## SrLaAuTe3 [Pnma]
r2SCAN+rVV10 results
electric field gradient (EFG) Vzz at strontium nuclei: 2.47 ×10²¹ V/m²
quadrupole asymmetry parameter for strontium: 0.76
absolute value of eQV_zz/h at the strontium nucleus: 18.2 MHz
maximum strontium nuclear quadrupole resonance (NQR) frequency: 2.89 MHz
electric field gradient (EFG) Vzz at lanthanum nuclei: 3.46 ×10²¹ V/m²
quadrupole asymmetry parameter for lanthanum: 0.73

## beta-FeSe [P4/nmm]
r2SCAN+rVV10 results
shortest Fe–Se bond length: 2.42 angstrom

## Cs3PaNp2Se6 [C2/m]
r2SCAN+rVV10 results
net spin moment: 0.00 μB/atom

## AgTiSnS4 [Imma]
r²SCAN results
net spin moment: 0.00 μB/atom